First-principles data

formation of RuO(SiCl2F)F3 from RuOF4 and SiCl2 via gas-phase insertion
functional: ωB97X-D3(BJ)
remark: a species has a lower, rearranged form
ΔrS(298 K, 1 bar): -154.0 J/(mol K)
ΣZPE(products) − ΣZPE(reactants): 5.5 kJ/mol

SnF4 bulk phase (I4/mmm), etch reaction SnF4(s) + CF3COOH(g) → SnF3(CF3COO)(g) + HF(g)
functional: r²SCAN+rVV10
ΔE_rxn per atom removed (overall reaction): 2.05 eV

Ga2O3 (amorphous), Ga atom (bonded to 6 O; 2.33 Å from the defect) at interstitial H (charge +1; as a hydroxyl; nearest metals Ga at 2.3 Å, Ga at 2.4 Å, Ga at 2.7 Å, Ga at 2.7 Å and Ga at 3.0 Å)
functional: r2SCAN
remark: not checked against measurements; a learned potential made the glass; without the cell's charged background, about 0.2 eV higher per unit of positive charge; with the core hole its sign may differ
initial-state Ga 1s core-level shift (CLS) from the mean Ga binding energy in the defect-free film: 0.24 eV
ΔEB(Ga 1s, initial state) with respect to the same site in the defect-free cell: 0.48 eV

Ge(111) surface with each topmost Ge atom bonded to one H atom, etch step (*Ge)3Ge(OH) + H2O(g) + NH3(g) → (*Ge)2Ge(OH)2 + *GeH + NH3(g) (H2O breaking the Ge-Ge back bond, with NH3 as the proton's relay), 1.25 nm² cell
functional: r²SCAN+rVV10
remark: not checked against measurements
pre-reaction coadsorption energy of the two molecules (negative values indicate binding): -0.92 eV
net energy change from isolated reactants to isolated products: 0.67 eV
ΔEr for the most favorable site identified (isolated reactants → isolated products): 0.60 eV
reaction energy from separated reactants to adsorbed products: 0.45 eV
energy required to desorb the volatile reaction product: 0.22 eV

AlCl3 adsorbed on the Br-precovered (7.7 nm⁻²), Al/Sc-terminated Al3Sc(111) surface, 1.16 nm² cell
functional: r²SCAN+rVV10//rev-vdW-DF2
remark: the same calculation in rev-vdW-DF2 missed its lab check on clean surfaces
adsorption energy (negative values indicate binding): -0.69 eV

reaction RuCp2* → Ru(Cp)* + (Cp)* on Ru(0001) precovered with 7.5 CO per nm², 1.59 nm² cell
functional: harmonic transition-state theory on rev-vdW-DF2
remark: this method missed its lab check on clean surfaces' barriers; any barrier to entering the layer is left out; DFT didn't follow the whole path; may be too fast, as any rise to the separated fragments isn't counted
log10 of the reactive sticking coefficient at 300 °C, neglecting site blocking by the layer: -0.8

a-In–Ga–Zn–O with cation ratio In:Ga:Zn = 4:1:1, Zn atom (neighbours O at 2.00, 2.02, 2.08, 2.12 and 2.13 Å; nearest metal In at 3.02 Å), defect-free, quenched sample 7
functional: r2SCAN
remark: not checked against measurements; a learned potential made the glass
initial-state Zn 1s core-level shift (CLS) from the mean Zn binding energy in the defect-free film: -0.39 eV

OH-terminated m-ZrO2(-111) (4.5 bridging OH nm⁻²), C atom (in C7H12NZr; bonded to H, 2 C and Zr; one of 5 alike) of the adsorbed product of the step O-Zr(C5H5)(NMe2)2* → O-ZrH(C5H5)(NMe2)* + MeN=CH2 (earlier: ZrCp(NMe2)3 binds at O-H and loses NMe2 as HNMe2), coverage 0.75 per nm²
functional: r²SCAN ΔSCF on r²SCAN+rVV10 geometries
remark: not checked against measurements; the product may have lower forms
C 1s XPS binding-energy shift vs. the C with H, 2 C and Zr neighbors in gas-phase CpZr(NMe2)3: -0.58 eV
initial-state part of the C 1s shift (relative to C bonded to H, 2 C and Zr in gaseous ZrCp(NMe2)3): 0.25 eV
final-state (screening) part of the C 1s shift (relative to C bonded to H, 2 C and Zr in gaseous ZrCp(NMe2)3): -0.83 eV

cyclo[CCHCHCH(O)CHCH]* + * → cyclo[CCCHCH(O)CHCH]* + H* over Ir(100)
functional: harmonic transition-state theory on r²SCAN+rVV10//rev-vdW-DF2
remark: the same calculation in rev-vdW-DF2 missed its lab check on barriers
200 °C forward rate constant, log10(k/s⁻¹): 8.2
300 °C forward rate constant, log10(k/s⁻¹): 9.1
400 °C forward rate constant, log10(k/s⁻¹): 9.8
log10 of the backward rate constant in site⁻¹ s⁻¹ at 300 °C and unit coverages: 7.3

SiC (F-43m), O_C substitutional defect at a 90° Shockley partial with Si core, Burgers vector 1/6⟨112⟩, line along ⟨110⟩, glide plane (111), core structure: glide set, with the double-period reconstruction, one defect per 12.3 Å of line
functional: r2SCAN
O nearest-neighbour distance at the dislocation core (q = +2): 1.79 Å
Löwdin atomic charge of O at the dislocation core (defect charge state +2): -0.71 e
distance of the lowest-energy site from the dislocation core centre, charge state +2: 3.1 Å
Voronoi excess volume, before segregation, of its most favourable core site at charge +2: -3.5 %

bare Cu(111), Zr atom (bonded to 4 N, and to Cu of the surface) of intact adsorbed Zr(NEtMe)4, coverage 0.67 per nm²
functional: r²SCAN+rVV10
Zr-N bond length (min): 2.06 Å
length of the longest zirconium–nitrogen bond: 2.18 Å
adsorbate–surface Zr–Cu bond length: 3.08 Å
height along the surface normal, measured from the adsorbate-free slab's topmost heavy atom: 2.9 Å

a-In–Ga–Zn–O with cation ratio In:Ga:Zn = 1:4:1, O atom (neighbours Ga at 1.80 Å (which has 4 O), In at 2.07 Å (6 O), Zn at 2.09 Å (5 O)), defect-free, quenched sample 7, 1 eV broadening, energy scale calibrated to ZnO's measured peak
functional: LAK with a full core hole on r²SCAN geometries
remark: not checked against measurements; a learned potential made the glass
O K-edge absorption intensity at the top of peak 1 of 4 (as a cross section): 0.92 Mb
X-ray absorption cross-section σ at the 2nd of 4 O K-edge peaks: 0.88 Mb
O K-edge XANES intensity at the top of peak 3 of 4 (as a cross section): 0.56 Mb
O K-edge XAS peak cross-section (peak 4 of 4): 0.45 Mb